DFT results

ScCrWO6 (space group P4_2nm) was studied in r2SCAN, where its volume equals 11.0 Å³/atom.

InPaO4 (space group C2/c) (gap: HSE06, wavelength: 589, thickness: 500) was studied in r²SCAN+rVV10 with independent particles and HSE06's gap, where absorption reaches 1 per μm (remark: by direct transitions alone, 0.09 eV above the indirect gap), where its absorption onset (α = 1 μm⁻¹) equals 4.69 eV.

NaAg2CuF6 (space group Fm-3m) was studied in r2SCAN, where its enthalpy of formation equals -1.75 eV atom⁻¹.

BaSnSiS4 (space group P2_1) was studied in r²SCAN+rVV10, where its enthalpy of formation equals -1.27 eV atom⁻¹.